Compound  Space group  System  lab value  Method  Remark  Result
Hg$_7$CdInGa$_{15}$O$_{32}$  R3m  -  -  r2SCAN+rVV10  -  bulk modulus 178 GPa
MgF$_2$(100)/LaTaO$_4$(001) heterointerface  -  -  -  r2SCAN+rVV10 with HSE06 band edges  -  valence offset (film less substrate) -2.01 eV; conduction offset (film less substrate) 2.62 eV
MgNb$_2$O$_4$  Pbcm  -  -  PBEsol  -  formation energy -2.61 eV per atom
Sc2Mg2N  P-3m1  -  -  vdW-DF-cx  the crystal is unstable  energy given off on taking up solid Mg 0.04 eV per Mg atom
Cmcm CaSO4(010) on P21/m Zn3Mo2O9(10-2)  -  -  -  r2SCAN+rVV10 with HSE06 band edges  -  valence offset (film less substrate) -0.630 eV; conduction offset (film less substrate) 3.18 eV
Pt(111) on hexagonal ZnS(0001)A [4H polytype]  -  -  -  r2SCAN+rVV10  -  shortest distance across 2.20 Å; interface dipole -0.0434 eV
C2/c Y2MoO6(100) on I-42m Cu2CdSnS4(001)  -  -  -  r2SCAN+rVV10 with HSE06 band edges  -  valence offset (film less substrate) -1.57 eV; conduction offset (film less substrate) 0.687 eV
P4/nmm PbClF(001) on P63/mmc InSe(0001)  -  -  -  r2SCAN+rVV10  -  work of separation 0.195 J/m²; shortest distance across 3.47 Å; interface dipole 0.0250 eV
Si$_2$CN$_4$(100) on Cs$_2$SnCl$_6$(100)  -  -  -  r2SCAN+rVV10  -  work of separation 0.271 J/m²; shortest distance across 2.09 Å; interface dipole 3.02 eV
PbMg2O4  P4122  compare: structure  -  RPBE  -  volume in RPBE 13.09 Å³ per atom; formation energy in RPBE -1.737 eV per atom
BiOI(001)/NaYS$_2$(10$\bar{1}$4) heterointerface  -  -  -  r2SCAN+rVV10 with HSE06 band edges  -  valence offset (film less substrate) -1.39 eV; conduction offset (film less substrate) -2.56 eV
CdO(100) on RbLaO$_2$(10$\bar{1}$4)  -  -  -  r2SCAN+rVV10  -  work of separation 0.798 J/m²; shortest distance across 2.23 Å; interface dipole 1.20 eV
Pm-3m Fe4N(111) on P-3c1 Mg4Nb2O9(0001)  -  -  -  r2SCAN+rVV10 with HSE06 band edges  this method failed a lab check: a barrier's change between two metals on one substrate  electron barrier 1.78 eV; hole barrier 3.46 eV
BiTeBr/phosphorene heterobilayer  -  -  -  r2SCAN+rVV10  unreliable, as it has next to no gap  binding energy 12.8 meV/Å²; spacing 3.43 Å; interface dipole -0.00269 eV
Cu(111)/4H SiC(10$\bar{1}$0) stack  -  -  -  r2SCAN+rVV10 with HSE06 band edges  this method failed a lab check: a barrier's change between two metals on one substrate  electron barrier 1.84 eV; hole barrier 1.31 eV
Ti2AlN  R-3m  -  Ti2AlN (MAX 211): bulk modulus = 169 GPa (anvil cell compression)  r2SCAN  -  bulk modulus 163 GPa